Relaxed structures from a DFT study of these cases:
- an O vacancy with added H near the interface of Al2O3 on As-terminated In0.5Ga0.5As(001)
- an O vacancy near the interface of Al2O3 on As-terminated In0.5Ga0.5As(001)

They can include metastable forms and reference structures, such as a clean host or a free molecule. Learned potentials proposed many of the starting structures, and made any amorphous part.

A periodic cell (Al58As56Ga24H5In24O80, charge -1), relaxed in r2SCAN:
247
Lattice="11.849 0 0 0 11.7451 0 -0.5169 -0.4714 31.2563" pbc="T T T"
As 0.928 0.752 0.248
As 7.965 2.083 0.178
As 4.183 4.769 0.235
H 5.29 5.806 0.344
As 8.139 7.773 0.266
As 10.775 4.995 0.447
As 0.799 6.663 0.537
As 9.638 9.733 0.626
As 3.503 9.41 0.655
In 0.026 2.839 1.541
In 5.841 8.787 1.553
Ga 2.701 11.541 1.603
Ga 8.571 0.073 1.709
In 5.791 3.022 1.667
Ga 2.709 5.81 1.936
Ga 9.062 6.035 1.881
In 11.736 8.724 1.925
As 4.173 1.386 2.999
As 10.139 1.47 3.077
As 7.463 4.488 3.104
As 4.264 7.281 3.206
As 7.312 10.254 3.193
As 1.485 4.193 3.293
As 1.465 10.23 3.327
As 10.196 7.373 3.537
In 5.726 0.009 4.632
Ga 8.765 2.91 4.569
In 11.654 -0.008 4.662
Ga 2.924 2.811 4.669
In 5.807 5.806 4.693
Ga 2.882 8.734 4.69
In -0.055 5.725 4.78
Ga 8.714 8.854 4.77
As 1.493 1.399 6.125
As 7.391 1.457 6.07
As 4.247 4.297 6.148
As 4.203 10.251 6.146
As 10.092 4.314 6.155
As 1.527 7.276 6.163
As 7.358 7.329 6.165
As 10.109 10.289 6.189
Ga 2.836 -0.052 7.621
Ga 8.746 0.018 7.596
In -0.097 2.88 7.607
In 5.844 2.879 7.64
Ga 2.88 5.799 7.593
Ga 8.75 5.852 7.596
In -0.108 8.766 7.602
In 5.794 8.806 7.655
As 4.216 1.422 9.084
As 10.132 1.433 9.064
As 1.495 4.377 9.056
As 7.403 4.4 9.09
As 4.206 7.275 9.064
As 10.118 7.313 9.063
As 1.478 10.237 9.084
As 7.414 10.295 9.079
Ga 2.858 2.919 10.53
Ga 8.799 2.932 10.516
In -0.136 5.825 10.52
Ga 2.841 8.732 10.524
Ga 8.778 8.821 10.546
In -0.121 -0.028 10.551
In 5.842 0.005 10.586
In 5.782 5.845 10.585
As 4.255 10.186 11.936
As 1.457 1.499 11.977
As 7.443 1.531 12.018
As 10.181 4.319 12.009
As 1.424 7.304 11.983
As 7.405 7.337 11.988
As 10.155 10.27 12.043
As 4.199 4.353 12.058
Ga 2.874 -0.04 13.277
Ga 8.781 5.819 13.375
Ga 8.847 0.105 13.479
Ga 2.733 5.807 13.456
In -0.108 8.778 13.536
In 5.854 8.809 13.528
In -0.089 2.909 13.602
In 5.872 2.963 13.582
As 4.191 1.359 14.775
As 4.066 7.336 14.811
As 1.51 10.398 14.813
As 10.049 7.253 14.886
As 7.494 10.4 14.875
As 7.447 4.552 15
As 10.209 1.454 15.145
As 1.458 4.389 15.114
Ga 8.868 8.921 16.324
Ga 2.928 8.993 16.258
In 5.696 -0.07 16.351
Ga 2.93 2.741 16.403
In 5.598 5.948 16.376
Ga 8.772 3.048 16.47
In -0.258 5.878 16.51
In 0.038 -0.075 16.642
As 4.749 3.834 17.542
As 0.85 8.08 17.477
As 6.673 8.093 17.493
H 8.464 0.426 17.713
As 7.364 1.477 17.742
As 2.228 0.784 17.844
As 4.759 9.724 17.847
As 10.749 9.59 17.922
As 10.08 4.527 18.253
H 1.204 7.819 18.928
Al 3.229 3.854 19.361
O 1.519 4.446 19.765
O 6.888 5.89 19.778
O 9.543 11.44 19.76
O -0.059 1.844 19.948
Al -0.092 3.63 19.861
Al 8.64 5.687 19.949
Al 6.907 7.823 19.898
Al 1.477 0.894 20.166
Al 7.418 1.736 20.197
O 6.878 9.58 20.231
O 4.419 0.357 20.418
O 8.765 7.463 20.38
Al 10.361 0.968 20.533
O 9.104 2.277 20.511
O 3.853 5.202 20.504
Al 8.258 10.634 20.533
Al 4.371 2.052 20.588
Al 5.538 10.816 20.614
O 6.073 2.786 20.683
Al 5.49 5.705 20.834
O 7.059 0.146 20.917
Al 2.177 5.667 21.045
O 5.47 7.471 21.09
O 0.83 11.349 21.123
O 2.63 7.401 21.43
H 2.169 1.84 21.463
O 11.126 3.755 21.573
O 8.72 4.926 21.577
O 0.428 6.241 21.572
Al 9.775 8.185 21.682
O 11.476 8.721 21.9
O 9.09 9.824 21.884
Al 9.286 3.282 21.985
Al 4.132 8.235 22
O 4.674 9.971 22.01
O 10.383 0.72 22.341
Al 6.078 3.262 22.424
O 6.209 5.077 22.383
Al 1.073 7.716 22.366
Al 0.542 10.242 22.371
O 4.314 2.604 22.477
O 1.948 4.526 22.487
O 7.728 2.507 22.621
Al 0.174 4.862 22.612
Al 2.57 2.92 22.821
Al 7.855 5.841 22.893
O 9.208 7.099 22.989
O 1.866 9.309 23.027
Al 9.669 10.816 23.212
Al 11.216 1.796 23.478
O 1.059 2.269 23.577
Al 4.737 10.922 23.563
O 9.992 3.032 23.675
O 4.067 7.663 23.718
O 5.835 0.685 23.75
O 11.348 10.696 23.818
O 8.389 -0.059 24.002
Al 7.424 1.424 23.98
O 3.467 0.459 24.122
O 1.234 7.19 24.076
O 7.027 7.017 24.237
O 6.04 3.096 24.293
O 11.427 5.105 24.299
Al 4.586 1.878 24.421
O 8.231 4.83 24.367
O 6.073 9.95 24.378
Al 2.539 8.491 24.543
O 9.001 9.356 24.55
Al 8.745 7.636 24.632
O 3.136 3.184 24.673
Al 5.341 7.123 24.788
O 3.699 9.907 24.843
Al 9.882 4.343 24.897
Al 7.662 10.373 24.977
Al 6.614 4.566 25.08
O 11.39 1.381 25.246
Al 1.419 2.342 25.348
O 5.056 5.416 25.26
Al 0.795 5.996 25.31
Al -0.275 11.342 25.441
Al 2.947 -0.369 25.662
O 7.93 1.645 25.74
Al 3.565 4.529 25.808
O 9.553 6.836 25.932
O 1.261 10.688 25.93
O 2.44 5.811 25.958
Al 5.256 9.784 25.988
O 2.372 1.212 26.326
O 4.917 1.887 26.259
O 0.885 3.632 26.338
O 5.266 8.023 26.323
O 2.175 8.371 26.309
Al 9.664 1.59 26.435
O 9.812 3.47 26.416
O 10.147 -0.224 26.493
O 7.044 10.187 26.611
Al 6.566 2.255 26.701
O 6.773 4.031 26.729
O 0.274 6.612 26.892
O 4.343 11.04 26.876
Al 10.568 7.416 27.235
O 11.114 9.113 27.298
Al 1.088 9.477 27.343
Al 3.479 1.962 27.535
O 3.483 3.778 27.457
Al 2.093 6.91 27.474
Al 10.547 10.675 28.015
Al 1.033 3.581 28.067
Al 5.158 7.539 28.052
O 9.409 1.826 28.246
Al 9.639 3.622 28.218
Al 6.715 4.759 28.335
O 3.779 6.451 28.255
Al 7.626 9.946 28.278
O 6.903 1.946 28.372
O 6.541 6.496 28.442
O 8.345 8.385 28.362
O 0.387 11.044 28.385
O 1.818 2.058 28.647
Al 4.707 11.151 28.637
O 11.272 3.999 28.743
O 1.744 8.375 28.662
O 8.419 4.81 28.771
O 1.625 5.183 28.775
O 10.291 6.66 28.839
O 4.661 9.082 28.784
O 9.002 11.007 28.791
O 4.43 1.263 28.899
Al 3.562 4.815 28.981
O 6.491 11.11 29.016
Al 8.037 0.766 29.137
Al 8.395 6.784 29.096
O 5.394 3.998 29.208
O 2.918 10.971 29.16
Al 1.495 0.382 29.338
Al -0.198 5.609 29.471
Al 3.021 9.215 29.58
Al 5.683 2.261 29.652
H 9.583 9.409 30.46

A periodic cell (Al58As56Ga24H5In24O80, charge +1), relaxed in r2SCAN:
247
Lattice="11.849 0 0 0 11.7451 0 -0.5169 -0.4714 31.2563" pbc="T T T"
As 0.914 0.706 0.227
As 4.131 4.7 0.222
As 7.95 2.068 0.256
As 8.111 7.735 0.255
As 10.622 4.801 0.413
H 5.242 5.715 0.445
As 0.643 6.472 0.527
As 3.458 9.322 0.627
As 9.598 9.69 0.642
In 11.792 2.725 1.568
In 5.782 8.706 1.555
Ga 2.636 11.433 1.604
In 5.716 2.904 1.693
Ga 8.519 -0.016 1.752
Ga 2.609 5.689 1.918
Ga 8.989 5.914 1.862
In 11.675 8.587 1.9
As 4.096 1.267 3.01
As 10.08 1.356 3.119
As 7.376 4.388 3.117
As 4.18 7.165 3.184
As 7.252 10.143 3.211
As 1.41 4.077 3.302
As 1.391 10.1 3.311
As 10.12 7.255 3.52
Ga 8.683 2.799 4.576
In 5.65 11.631 4.635
Ga 2.844 2.683 4.672
In 5.705 5.686 4.691
Ga 2.804 8.603 4.676
In 11.582 11.583 4.67
In 11.711 5.61 4.77
Ga 8.642 8.717 4.771
As 1.425 1.247 6.126
As 7.323 1.319 6.076
As 4.13 10.11 6.139
As 4.169 4.157 6.16
As 10.023 4.189 6.156
As 1.454 7.14 6.163
As 7.284 7.185 6.164
As 10.039 10.137 6.204
In 5.764 2.723 7.637
In 11.676 2.731 7.582
Ga 2.794 5.65 7.589
Ga 8.675 5.707 7.592
In 11.667 8.608 7.607
In 5.716 8.657 7.638
Ga 2.763 11.533 7.615
Ga 8.669 11.613 7.592
As 4.148 1.244 9.092
As 10.067 1.28 9.056
As 1.416 4.209 9.057
As 7.337 4.236 9.085
As 4.135 7.12 9.057
As 10.05 7.148 9.08
As 1.418 10.066 9.093
As 7.34 10.129 9.079
Ga 2.778 2.737 10.508
Ga 8.73 2.764 10.496
In 11.633 5.64 10.525
Ga 2.772 8.549 10.525
Ga 8.698 8.652 10.536
In 11.661 11.554 10.521
In 5.71 5.678 10.551
In 5.76 11.553 10.587
As 1.384 1.32 11.978
As 7.38 1.347 11.999
As 10.087 4.139 12.033
As 4.136 4.169 12.027
As 1.381 7.087 11.995
As 7.319 7.154 11.989
As 4.184 9.983 11.971
As 10.09 10.106 12.019
Ga 2.789 11.517 13.267
Ga 8.777 -0.077 13.444
Ga 8.683 5.647 13.375
In 5.798 2.773 13.518
Ga 2.69 5.574 13.454
In -0.185 8.579 13.464
In -0.172 2.716 13.59
In 5.754 8.564 13.555
As 4.161 1.161 14.752
As 1.432 10.163 14.773
As 7.463 10.174 14.83
As 4.019 7.017 14.906
As 9.994 7.062 14.85
As 7.376 4.303 15.032
As 1.394 4.162 15.133
As 10.129 1.265 15.157
Ga 2.874 8.788 16.215
Ga 2.717 2.357 16.335
Ga 8.824 8.708 16.28
In 5.69 11.437 16.272
Ga 8.771 2.881 16.508
In 5.69 5.74 16.471
In 11.552 5.73 16.473
In -0.098 11.4 16.57
As 0.781 7.917 17.487
As 6.622 7.969 17.495
As 2.141 0.423 17.732
As 4.404 3.577 17.667
As 7.273 1.369 17.761
As 4.663 9.548 17.787
As 10.652 9.384 17.915
H 8.245 0.292 18.172
As 10.01 4.514 18.274
H 1.104 7.62 18.939
Al 5.358 1.948 19.238
Al 3.071 3.91 19.554
O 9.666 -0.216 19.765
O 1.467 4.631 19.813
O 6.88 5.964 19.829
O 4.776 0.468 19.876
O 0.056 1.984 19.942
Al -0.127 3.766 19.889
Al 6.928 7.917 19.898
Al 1.552 0.969 19.97
Al 8.634 5.764 19.966
O 6.953 9.705 20.127
H 2.695 2.424 20.414
O 8.778 7.541 20.393
Al 10.497 1.053 20.534
Al 8.378 10.695 20.519
O 9.272 2.378 20.567
O 6.153 2.864 20.602
O 3.856 5.202 20.558
Al 5.674 10.945 20.605
Al 7.606 1.845 20.771
Al 5.487 5.838 20.891
Al 2.167 5.892 21.035
O 7.204 0.178 21.078
O 5.466 7.611 21.084
O 1.104 -0.13 21.223
O 2.656 7.579 21.374
O 11.206 3.908 21.627
O 8.763 5.015 21.599
O 0.415 6.427 21.575
Al 9.859 8.277 21.662
O -0.295 8.92 21.828
O 9.149 9.901 21.888
Al 9.424 3.428 22.03
Al 4.137 8.429 21.989
O 4.702 10.188 21.952
O 10.561 0.783 22.313
Al 6.004 3.363 22.383
O 6.24 5.167 22.388
Al 1.104 7.9 22.361
Al 0.633 10.431 22.371
O 7.745 2.546 22.497
O 2.039 4.885 22.544
O 4.327 2.84 22.632
Al 0.233 5.058 22.656
Al 7.921 5.941 22.921
Al 2.749 3.395 23.037
O 9.29 7.207 22.989
O 1.954 9.45 23
Al 9.722 10.876 23.252
Al 11.431 1.922 23.368
O 1.236 2.572 23.375
Al 4.772 11.068 23.569
O 5.872 0.814 23.704
O 10.068 3.046 23.696
O 4.114 7.792 23.687
O 11.402 10.724 23.83
O 8.454 0.101 23.987
Al 7.437 1.572 24.018
O 1.236 7.359 24.07
O 3.516 0.587 24.15
O 7.087 7.108 24.206
O 6.207 3.164 24.279
O -0.39 5.217 24.332
O 6.116 10.082 24.344
Al 4.632 2.008 24.415
O 8.319 4.897 24.377
O 9.031 9.503 24.519
Al 8.802 7.774 24.62
Al 2.583 8.631 24.557
O 3.184 3.369 24.792
Al 5.39 7.223 24.761
O 3.759 10.027 24.833
Al 9.962 4.359 24.935
Al 7.692 10.525 24.945
O -0.015 1.405 25.011
Al 6.687 4.652 25.102
Al 1.496 2.417 25.313
O 5.117 5.511 25.253
Al 0.802 6.183 25.33
Al -0.138 -0.279 25.405
Al 3.02 -0.251 25.692
O 7.888 1.694 25.817
Al 3.622 4.694 25.912
O 9.578 7.01 25.942
O 1.36 10.759 25.922
O 2.444 5.929 25.961
Al 5.313 9.887 25.973
O 4.941 2.023 26.253
O 0.912 3.68 26.332
O 5.32 8.125 26.293
O 2.244 8.463 26.315
O 2.445 1.317 26.353
O 10.313 0.074 26.482
O 9.843 3.494 26.467
Al 9.516 1.699 26.617
O 7.105 10.281 26.579
Al 6.551 2.357 26.786
O 6.806 4.125 26.755
O 0.28 6.775 26.913
O 4.42 11.141 26.879
Al 10.556 7.603 27.263
O 11.146 9.295 27.26
Al 1.142 9.584 27.338
O 3.517 3.894 27.515
Al 2.13 7.012 27.498
Al 3.504 2.074 27.572
Al 5.204 7.649 28.033
Al 10.637 10.865 27.999
Al 1.088 3.682 28.053
O 3.837 6.546 28.24
Al 7.706 10.034 28.238
Al 9.689 3.73 28.334
O 8.442 8.479 28.327
O 9.383 1.951 28.387
O 6.907 2.053 28.447
Al 6.757 4.882 28.353
O 6.592 6.62 28.408
O 0.483 11.168 28.364
Al 4.761 11.24 28.646
O 1.866 2.168 28.681
O 11.339 4.134 28.74
O 1.669 5.345 28.728
O 1.775 8.481 28.66
O 9.055 11.132 28.721
O 8.463 4.946 28.762
O 4.707 9.183 28.775
O 4.475 1.363 28.907
O 10.342 6.79 28.852
Al 3.623 4.931 29.027
O 6.559 11.185 29
Al 8.442 6.886 29.1
Al 7.997 0.816 29.219
O 5.442 4.135 29.245
O 2.99 11.065 29.2
Al 1.562 0.48 29.37
Al -0.096 5.769 29.381
Al 3.067 9.301 29.589
Al 5.678 2.388 29.725
H 9.514 9.425 30.472

A periodic cell (Al58As56Ga24H5In24O80, charge +1), relaxed in r2SCAN:
247
Lattice="11.849 0 0 0 11.7451 0 -0.5169 -0.4714 31.2563" pbc="T T T"
As 0.91 0.71 0.237
As 7.948 2.068 0.247
As 4.134 4.708 0.233
As 8.116 7.741 0.26
As 10.644 4.831 0.421
H 5.247 5.725 0.432
As 0.664 6.501 0.528
As 3.465 9.335 0.635
As 9.605 9.698 0.637
In 11.804 2.745 1.566
In 5.795 8.717 1.552
Ga 2.646 11.449 1.605
Ga 8.528 -0.004 1.747
In 5.728 2.919 1.692
Ga 2.622 5.71 1.925
Ga 9.002 5.932 1.869
In 11.686 8.61 1.9
As 4.11 1.283 3.009
As 10.091 1.373 3.112
As 7.392 4.402 3.115
As 4.196 7.184 3.186
As 7.264 10.159 3.208
As 1.423 4.094 3.303
As 1.405 10.117 3.313
As 10.137 7.274 3.522
Ga 8.699 2.816 4.573
In 5.669 11.65 4.634
Ga 2.861 2.702 4.67
In 5.726 5.706 4.688
Ga 2.822 8.623 4.676
In 11.598 11.607 4.664
In 11.729 5.63 4.771
Ga 8.659 8.739 4.769
As 1.443 1.268 6.122
As 7.341 1.34 6.076
As 4.149 10.131 6.138
As 4.19 4.179 6.153
As 10.04 4.208 6.153
As 1.475 7.16 6.162
As 7.304 7.206 6.16
As 10.059 10.161 6.198
Ga 8.693 -0.109 7.588
In 5.786 2.751 7.634
In 11.697 2.752 7.577
Ga 2.821 5.673 7.583
Ga 8.696 5.73 7.587
In 11.69 8.635 7.6
In 5.739 8.68 7.634
Ga 2.784 11.559 7.61
As 1.444 4.23 9.046
As 4.17 1.271 9.084
As 10.091 1.304 9.054
As 7.358 4.265 9.083
As 4.161 7.143 9.054
As 10.073 7.174 9.07
As 1.439 10.094 9.088
As 7.367 10.151 9.072
Ga 2.805 2.763 10.503
Ga 8.755 2.794 10.489
In 11.666 5.668 10.503
Ga 2.802 8.583 10.514
Ga 8.726 8.677 10.531
In -0.163 11.581 10.522
In 5.792 -0.159 10.573
In 5.74 5.712 10.556
As 1.412 1.35 11.979
As 7.41 1.374 11.992
As 4.165 4.193 12.022
As 10.124 4.172 12.011
As 1.407 7.12 11.973
As 7.352 7.189 11.995
As 4.22 10.018 11.956
As 10.113 10.131 12.018
Ga 2.831 -0.195 13.256
Ga 8.803 -0.049 13.443
Ga 2.722 5.617 13.427
Ga 8.731 5.675 13.364
In 5.833 2.803 13.516
In -0.16 8.596 13.453
In -0.158 2.745 13.58
In 5.799 8.627 13.553
As 1.485 10.167 14.745
As 4.197 1.186 14.754
As 4.065 7.058 14.868
As 10.02 7.099 14.858
As 7.48 10.245 14.861
As 7.445 4.317 15.005
As 1.398 4.229 15.098
As 10.143 1.3 15.154
Ga 2.925 8.8 16.202
In 5.725 -0.227 16.348
Ga 2.778 2.494 16.271
Ga 8.861 8.765 16.282
In 5.767 5.788 16.391
Ga 8.749 2.865 16.547
In 11.56 5.759 16.491
In -0.06 11.415 16.494
As 4.537 3.643 17.548
As 0.831 7.94 17.478
As 6.67 7.992 17.488
As 2.222 0.479 17.631
As 4.706 9.553 17.783
As 7.263 1.423 17.904
As 10.718 9.431 17.91
H 8.273 0.303 18.056
As 10.047 4.497 18.283
H 1.162 7.659 18.932
Al 3.162 4.06 19.37
Al 4.946 2.036 19.456
O 9.649 -0.251 19.767
Al 1.312 0.655 19.772
O 1.51 4.539 19.812
O 6.899 5.952 19.819
O 4.723 0.41 19.906
O 0.029 1.891 19.924
Al -0.097 3.691 19.886
Al 6.939 7.903 19.895
Al 8.653 5.748 19.969
O 6.944 9.684 20.142
H 3.342 2.59 20.177
O 8.785 7.527 20.385
O 9.222 2.367 20.538
O 3.87 5.275 20.49
Al 8.351 10.692 20.532
Al 10.42 1.039 20.551
Al 7.515 1.843 20.604
O 6.052 2.885 20.612
Al 5.663 10.918 20.619
Al 5.507 5.83 20.879
Al 2.18 5.853 21.038
O 7.173 0.176 21.068
O 5.484 7.597 21.091
O 0.981 11.421 21.12
O 2.648 7.549 21.391
O 11.21 3.82 21.622
O 8.767 4.997 21.603
O 0.425 6.358 21.558
Al 9.822 8.251 21.678
O -0.332 8.829 21.863
O 9.133 9.885 21.893
Al 9.369 3.38 22.017
Al 4.14 8.392 21.995
O 4.686 10.154 21.963
O 10.536 0.778 22.318
Al 5.989 3.344 22.39
O 6.229 5.151 22.386
Al 1.091 7.832 22.373
Al 0.57 10.339 22.381
O 7.698 2.522 22.451
O 2.054 4.845 22.537
Al 0.236 4.991 22.642
O 4.315 2.801 22.659
Al 7.901 5.915 22.926
O 9.249 7.187 22.997
O 1.908 9.404 23.023
Al 2.746 3.365 23.061
Al 9.687 10.85 23.266
Al 11.403 1.925 23.359
O 1.222 2.552 23.373
Al 4.749 11.036 23.577
O 5.853 0.779 23.724
O 10.022 3.022 23.689
O 4.099 7.762 23.695
O 11.368 10.701 23.83
O 8.425 0.079 23.984
Al 7.419 1.556 23.988
O 1.234 7.291 24.076
O 3.493 0.56 24.154
O 7.063 7.078 24.225
O 6.198 3.14 24.283
O -0.4 5.167 24.315
Al 4.62 1.974 24.424
O 8.298 4.876 24.378
O 6.089 10.046 24.352
O 8.997 9.483 24.529
Al 8.768 7.752 24.631
Al 2.562 8.591 24.562
O 3.163 3.346 24.809
Al 5.369 7.196 24.775
O 3.731 9.998 24.839
Al 9.938 4.337 24.924
O -0.043 1.397 25.005
Al 7.659 10.512 24.951
Al 6.673 4.63 25.109
Al 1.474 2.399 25.319
O 5.101 5.482 25.261
Al 0.796 6.114 25.337
Al -0.159 -0.291 25.398
Al 2.994 -0.276 25.694
O 7.873 1.675 25.804
Al 3.613 4.666 25.927
O 9.56 6.982 25.941
O 1.331 10.743 25.926
O 2.443 5.907 25.976
Al 5.285 9.86 25.98
O 4.921 2.004 26.258
O 0.896 3.678 26.327
O 5.295 8.1 26.305
O 2.215 8.442 26.319
O 2.42 1.296 26.355
O 10.292 0.051 26.475
O 9.829 3.474 26.458
Al 9.496 1.679 26.606
O 7.074 10.268 26.585
Al 6.538 2.333 26.776
O 6.793 4.102 26.76
O 0.265 6.734 26.907
O 4.394 11.121 26.881
Al 10.551 7.568 27.254
O 11.124 9.265 27.257
Al 1.118 9.563 27.341
O 3.496 3.869 27.529
Al 2.111 6.991 27.502
Al 3.483 2.049 27.577
Al 5.186 7.626 28.046
Al 10.61 10.837 27.99
Al 1.072 3.667 28.054
Al 7.677 10.017 28.244
Al 9.673 3.712 28.321
O 3.818 6.527 28.253
O 8.406 8.461 28.334
O 9.365 1.934 28.376
O 6.888 2.023 28.437
Al 6.742 4.857 28.359
O 6.573 6.594 28.421
O 0.452 11.142 28.37
Al 4.738 11.219 28.65
O 1.839 2.146 28.677
O 11.32 4.114 28.738
O 1.65 5.322 28.737
O 1.752 8.458 28.664
O 9.031 11.113 28.714
O 8.449 4.923 28.765
O 10.324 6.772 28.849
O 4.685 9.165 28.777
O 4.453 1.34 28.915
Al 3.603 4.912 29.038
O 6.534 11.166 29.01
Al 8.425 6.869 29.102
Al 7.982 0.798 29.214
O 5.427 4.108 29.248
O 2.962 11.044 29.191
Al 1.535 0.459 29.368
Al -0.119 5.746 29.392
Al 3.044 9.282 29.589
Al 5.666 2.362 29.72
H 9.525 9.422 30.466

A periodic cell (Al58As56Ga24H5In24O80, net moment 1 μB), relaxed in r2SCAN:
247
Lattice="11.849 0 0 0 11.7451 0 -0.5169 -0.4714 31.2563" pbc="T T T"
As 0.926 0.746 0.246
As 7.958 2.072 0.2
As 4.169 4.752 0.23
H 5.278 5.786 0.349
As 8.137 7.769 0.264
As 10.758 4.97 0.44
As 0.782 6.637 0.534
As 9.634 9.728 0.629
As 3.499 9.399 0.65
In 0.015 2.824 1.546
In 5.835 8.777 1.554
Ga 2.694 11.528 1.603
Ga 8.565 0.057 1.727
In 5.777 3.007 1.681
Ga 2.697 5.791 1.937
Ga 9.055 6.02 1.878
In 11.731 8.708 1.921
As 4.161 1.37 3.008
As 10.134 1.456 3.088
As 7.454 4.477 3.109
As 4.255 7.266 3.205
As 7.304 10.236 3.203
As 1.475 4.178 3.298
As 1.458 10.214 3.328
As 10.189 7.358 3.535
In 5.719 -0.005 4.637
Ga 8.757 2.898 4.574
In 11.649 -0.026 4.669
Ga 2.914 2.796 4.676
In 5.796 5.793 4.698
Ga 2.875 8.718 4.691
In -0.063 5.713 4.781
Ga 8.709 8.837 4.775
As 1.487 1.382 6.135
As 7.386 1.441 6.077
As 4.239 4.282 6.158
As 10.086 4.303 6.161
As 1.52 7.261 6.169
As 7.353 7.311 6.172
As 4.196 10.235 6.152
As 10.104 10.272 6.199
Ga 2.831 -0.069 7.626
Ga 8.74 0.003 7.601
In -0.102 2.869 7.609
In 5.838 2.861 7.644
Ga 2.872 5.785 7.598
Ga 8.746 5.838 7.602
In -0.112 8.749 7.607
In 5.79 8.792 7.657
As 4.214 1.401 9.096
As 10.128 1.421 9.071
As 1.487 4.364 9.07
As 7.399 4.382 9.096
As 4.2 7.263 9.072
As 10.116 7.297 9.077
As 1.475 10.218 9.095
As 7.41 10.278 9.09
In -0.125 -0.043 10.549
Ga 2.854 2.901 10.531
Ga 8.797 2.92 10.518
In -0.138 5.814 10.536
Ga 2.838 8.716 10.533
In 5.837 -0.02 10.597
In 5.78 5.832 10.58
Ga 8.776 8.806 10.552
As 1.454 1.48 11.984
As 7.447 1.511 12.024
As 10.167 4.311 12.028
As 1.426 7.293 12.008
As 7.396 7.324 11.998
As 4.252 10.16 11.963
As 4.196 4.342 12.059
As 10.158 10.257 12.054
Ga 2.865 -0.059 13.282
Ga 8.77 5.82 13.386
Ga 8.848 0.087 13.482
Ga 2.743 5.791 13.464
In -0.107 8.772 13.55
In -0.096 2.889 13.595
In 5.873 2.951 13.56
In 5.845 8.774 13.553
As 4.2 1.343 14.767
As 1.527 10.379 14.846
As 10.047 7.246 14.901
As 4.082 7.277 14.871
As 7.495 10.379 14.881
As 7.444 4.521 15.017
As 1.445 4.381 15.116
As 10.217 1.438 15.154
In 5.701 -0.089 16.346
Ga 2.887 2.706 16.349
Ga 8.886 8.925 16.331
Ga 2.936 8.957 16.283
In 5.665 5.928 16.438
Ga 8.787 3.028 16.474
In -0.264 5.873 16.521
In 0.041 -0.085 16.653
As 4.751 3.73 17.544
As 0.853 8.066 17.506
As 6.686 8.102 17.516
H 8.476 0.402 17.712
As 7.38 1.452 17.735
As 2.255 0.813 17.853
As 4.765 9.72 17.866
As 10.76 9.587 17.95
As 10.067 4.528 18.26
H 1.199 7.796 18.957
Al 3.178 3.975 19.248
O 9.526 -0.297 19.762
O 1.508 4.448 19.756
O 6.879 5.892 19.782
O -0.071 1.841 19.942
Al -0.118 3.628 19.861
Al 6.904 7.832 19.913
Al 8.632 5.691 19.96
Al 1.471 0.91 20.155
Al 7.429 1.737 20.178
O 6.871 9.588 20.243
O 4.413 0.394 20.365
O 8.756 7.466 20.389
Al 10.345 0.974 20.534
O 9.104 2.29 20.515
O 3.844 5.174 20.48
Al 8.246 10.643 20.548
Al 4.423 2.072 20.585
Al 5.52 10.828 20.582
O 6.087 2.81 20.654
Al 5.483 5.717 20.839
O 7.04 0.161 20.907
Al 2.164 5.685 21.052
O 5.449 7.48 21.081
O 0.9 11.385 21.165
H 2.251 2.003 21.287
O 2.63 7.404 21.419
O 11.131 3.759 21.578
O 8.72 4.933 21.586
O 0.418 6.253 21.559
Al 9.78 8.194 21.681
O 11.483 8.742 21.888
O 9.089 9.831 21.887
Al 9.285 3.288 21.996
Al 4.12 8.259 21.998
O 4.657 10.001 21.989
O 10.401 0.715 22.331
O 4.305 2.669 22.373
Al 6.085 3.281 22.418
O 6.206 5.092 22.378
Al 1.07 7.727 22.363
Al 0.556 10.256 22.381
O 1.951 4.57 22.49
O 7.725 2.519 22.619
Al 0.167 4.882 22.615
Al 2.601 2.986 22.844
Al 7.86 5.854 22.904
O 9.223 7.107 22.992
O 1.878 9.307 23.02
Al 9.671 10.804 23.229
Al 11.249 1.799 23.448
O 1.095 2.289 23.519
Al 4.735 10.935 23.554
O 5.827 0.709 23.727
O 10.001 3.014 23.678
O 4.072 7.672 23.71
O 11.355 10.693 23.821
O 8.391 -0.043 23.996
Al 7.42 1.435 23.979
O 3.473 0.474 24.115
O 1.229 7.192 24.067
O 7.036 7.034 24.221
O 6.018 3.106 24.275
O 11.418 5.109 24.297
O 8.229 4.825 24.37
O 6.074 9.973 24.366
Al 4.594 1.875 24.469
Al 2.542 8.492 24.546
O 9.005 9.377 24.541
O 3.178 3.198 24.645
Al 8.753 7.653 24.63
Al 5.349 7.13 24.782
O 3.702 9.917 24.832
Al 9.883 4.329 24.899
Al 7.66 10.389 24.971
Al 6.611 4.558 25.088
O -0.354 1.381 25.205
Al 1.384 2.316 25.33
O 5.065 5.425 25.26
Al 0.792 6 25.31
Al -0.25 11.355 25.437
Al 2.955 -0.363 25.662
O 7.906 1.647 25.75
Al 3.567 4.539 25.807
O 2.442 5.821 25.947
O 9.549 6.855 25.933
O 1.278 10.691 25.928
Al 5.258 9.793 25.981
O 2.387 1.227 26.308
O 4.924 1.891 26.276
O 0.904 3.643 26.307
O 5.273 8.033 26.313
O 2.18 8.374 26.306
O 9.816 3.455 26.42
O 10.167 -0.173 26.482
Al 9.615 1.6 26.476
O 7.047 10.194 26.602
Al 6.562 2.256 26.739
O 6.773 4.028 26.736
O 0.27 6.625 26.885
O 4.35 11.05 26.869
Al 10.565 7.436 27.234
O 11.113 9.137 27.279
Al 1.093 9.483 27.34
Al 3.466 1.971 27.547
O 3.48 3.786 27.453
Al 2.093 6.911 27.476
Al 1.045 3.6 28.042
Al 5.162 7.55 28.045
Al 10.552 10.697 28.006
Al 9.645 3.632 28.238
O 3.787 6.459 28.246
O 9.391 1.84 28.272
Al 6.717 4.771 28.339
Al 7.631 9.951 28.27
O 6.896 1.955 28.404
O 6.546 6.509 28.434
O 8.355 8.393 28.351
O 0.391 11.059 28.375
O 1.815 2.067 28.631
Al 4.707 11.156 28.636
O 11.285 4.014 28.726
O 1.742 8.381 28.658
O 8.423 4.823 28.766
O 1.631 5.208 28.75
O 10.297 6.673 28.836
O 4.662 9.093 28.774
O 9.003 11.019 28.773
O 4.426 1.271 28.904
Al 3.573 4.826 28.98
O 6.495 11.114 29.011
Al 8.4 6.795 29.096
Al 8.016 0.758 29.167
O 5.392 4.013 29.206
O 2.917 10.977 29.152
Al 1.495 0.391 29.339
Al -0.185 5.626 29.457
Al 3.021 9.22 29.577
Al 5.666 2.276 29.678
H 9.574 9.417 30.462
